Compound, Space group, Theory, Frequency of the lowest Γ-point optical mode (negative values denote imaginary frequencies) [cm^-1], Mean electronic dielectric constant ε∞, Mean long-wavelength refractive index
BiNbO4, #15, DFT (PBEsol), 76.17, 6.906, 2.628